Computed values

crystal; symmetry; method; result
NaCu2(SeO4)2(OH)2; C2/m; r²SCAN shifted to the HSE06 gap; birefringence value (Δn) at λ = 589 nm 1.039
Ba2BeUS5; Cmc21; r²SCAN+rVV10 shifted to the HSE06 gap; birefringence value (Δn) at λ = 589 nm 0.590
Rb4RuO5; C2; r²SCAN shifted to the HSE06 gap; birefringence value (Δn) at λ = 589 nm 0.233
Sr2ZnUS5; Cmc21; r²SCAN shifted to the HSE06 gap; birefringence value (Δn) at λ = 589 nm 0.410
KCu2(SO4)2(OH)2; C2/m; r²SCAN shifted to the HSE06 gap; birefringence value (Δn) at λ = 589 nm 1.265
LaCeTi2O6; Pmn21; r²SCAN+U shifted to the HSE06 gap; birefringence value (Δn) at λ = 589 nm 0.324
TcCl3 (technetium trichloride); R-3m; r²SCAN+rVV10 shifted to the HSE06 gap; birefringence value (Δn) at λ = 589 nm 0.328
Ca5SbP2; I4/mcm; r²SCAN+rVV10 shifted to the HSE06 gap; "birefringence value (Δn) at λ = 589 nm 0.188; photon energy at which the direct absorption coefficient reaches 1 μm⁻¹ 1.19 eV"